Q: What does r2SCAN give for Sr₂HfNbO₆ [P4/mmm]?
A: The mean density of states in a window of roughly ±0.2 eV centred on E$_{F}$ is 0.230 states/eV per atom.

Q: What does PBE give for tetragonal Y$_{2}$Ti$_{2}$O$_{3}$S$_{3}$ [P$\bar{4}$m2, no. 115]?
A: The mean density of states in a window of roughly ±0.2 eV centred on E$_{F}$ is 0.502 states/eV per atom, the spin polarization near the Fermi level is -11.99 % and the largest single-site spin moment (m$_{max}$) is 0.259 μ_B.

Task: estimate the r2SCAN result for SiSn [P3m1] (+1.5% biaxial strain in the (0001) plane).
Answer: mean density of states in a window of roughly ±0.2 eV centred on E$_{F}$ 0.128 states/eV per atom

Task: estimate the LDA result for hexagonal RuNbC$_{2}$ [P$\bar{6}$m2, no. 187] (at 6 GPa).
Answer: mean density of states in a window of roughly ±0.2 eV centred on E$_{F}$ 0.822 states/eV per atom and average Fermi velocity 2.667 10⁵ m/s

Q: What does r2SCAN give for orthorhombic Cd$_{3}$In [Immm, no. 71] (+1.6% uniaxial strain parallel to [100])?
A: The mean density of states in a window of roughly ±0.2 eV centred on E$_{F}$ is 0.300 states/eV per atom.

Q: What does revTPSS give for hexagonal Cd$_{2}$AsCl [P$\bar{6}$m2, no. 187]?
A: The mean density of states in a window of roughly ±0.2 eV centred on E$_{F}$ is 0.259 states/eV per atom and the average Fermi velocity is 3.693 10⁵ m/s.

Task: estimate the vdW-DF-cx result for tetragonal Fe$_{2}$CoPd [P4/mmm, no. 123].
Answer: mean density of states in a window of roughly ±0.2 eV centred on E$_{F}$ 0.762 states/eV per atom, average Fermi velocity 3.242 10⁵ m/s, spin polarization near the Fermi level -61.16 % and largest single-site spin moment (m$_{max}$) 2.846 μ_B

Q: What does r2SCAN give for Mo3Mn3Sn2 [Pm]?
A: The mean density of states in a window of roughly ±0.2 eV centred on E$_{F}$ is 0.681 states/eV per atom.

Task: estimate the AM05 result for rock-salt VC.
Answer: mean density of states in a window of roughly ±0.2 eV centred on E$_{F}$ 0.538 states/eV per atom, average Fermi velocity 4.889 10⁵ m/s, Voigt–Reuss–Hill shear modulus 225.1 GPa, Hill Young's modulus E$_{H}$ 548.7 GPa, elastic stiffness c11 696.5 GPa and elastic stiffness c12 139.7 GPa
In experiments on it, the shear modulus is 163 GPa (polycrystal, 298 K) and the Young's modulus is 420 GPa.

Q: What does PBEsol give for CoAgAl2 [P4/mmm] (-3% biaxial strain in the (001) plane)?
A: The mean density of states in a window of roughly ±0.2 eV centred on E$_{F}$ is 0.390 states/eV per atom, the spin polarization near the Fermi level is 23.34 %, the largest single-site spin moment (m$_{max}$) is 0.386 μ_B and the average in-plane stress (σ$_{xx}$ + σ$_{yy}$)/2 (tensile > 0) is -4.879 GPa.

Q: What does r2SCAN give for HfSnS4 [R-3m]?
A: The mean density of states in a window of roughly ±0.2 eV centred on E$_{F}$ is 0.548 states/eV per atom.

Task: estimate the r2SCAN result for bcc Mo (at 9 GPa).
Answer: mean density of states in a window of roughly ±0.2 eV centred on E$_{F}$ 0.568 states/eV per atom and average Fermi velocity 8.493 10⁵ m/s